Formula & Symmetry & Case & Functional & Remark & Result \\
\hline
rhombohedral LiNbO$_3$ & R3c & nickel substituting for niobium, dopant-favourable growth limit, (Δμ_Ni, Δμ_Nb) = (-1.31, -7.72) eV with respect to the elements & r2SCAN with HSE06 band edges & not checked against measurements & formation energy with Fermi level in mid gap 2.18 eV \\
cubic ZnS & - & iron substituting for zinc, using elemental reference phases for the atomic chemical potentials & HSE06 hybrid DFT & a hybrid suits this metal reservoir poorly; not checked against measurements & formation energy with Fermi level in mid gap 0.32 eV; most stable charge with Fermi level in mid gap 0.00 e; formation energy with Fermi level at valence band top (charge +1) -0.35 eV; formation energy with Fermi level at valence band top (charge 0) 0.32 eV; formation energy with Fermi level at valence band top (charge -1) 3.53 eV \\
ordered Ga$_{0.25}$Al$_{0.75}$P & P-43m & cobalt substituting for aluminum, ordered compound, μ$_i$ set to the pure elements & HSE06 hybrid DFT & a hybrid suits this metal reservoir poorly; not checked against measurements & formation energy with Fermi level in mid gap 1.28 eV; most stable charge with Fermi level in mid gap -1 e; formation energy with Fermi level at valence band top (charge +1) 1.99 eV; formation energy with Fermi level at valence band top (charge 0) 2.07 eV; formation energy with Fermi level at valence band top (charge -1) 2.44 eV \\
antimonselite (Sb$_2$Se$_3$) & - & tin substituting for antimony, 4c site, 5 selenium neighbours, average distance 2.84 Å, chemical potentials fixed at the pure-element values & r2SCAN+rVV10 with HSE06 band edges & not checked against measurements & formation energy with Fermi level in mid gap -0.15 eV; most stable charge with Fermi level in mid gap -1 e \\
ordered Mg$_{0.5}$Zn$_{0.5}$Se & P-4m2 & lithium substituting for zinc, ordered compound, μ$_i$ set to the pure elements & r2SCAN+rVV10 with HSE06 band edges & not checked against measurements & formation energy with Fermi level in mid gap -0.35 eV; most stable charge with Fermi level in mid gap -1 e \\
zincblende GaP & F-43m & strontium substituting for gallium, using elemental reference phases for the atomic chemical potentials & r2SCAN with HSE06 band edges & not converged with the cell's size; not checked against measurements & formation energy with Fermi level in mid gap 1.55 eV; most stable charge with Fermi level in mid gap -1 e \\
ordered ZnSe$_{0.25}$S$_{0.75}$ & P-43m & arsenic substituting for sulfur, ordered compound, μ$_i$ set to the pure elements & r2SCAN with HSE06 band edges & not checked against measurements & formation energy with Fermi level in mid gap 2.21 eV; most stable charge with Fermi level in mid gap -1 e \\
GaAlSb2 & P-4m2 & Pt on Ga's site, an ordered alloy, with the pure elements as reservoirs & rev-vdW-DF2 with HSE06 band edges & a lower state may be missing; not checked against measurements & formation energy with Fermi level in mid gap 1.30 eV; most stable charge with Fermi level in mid gap 0.00 e \\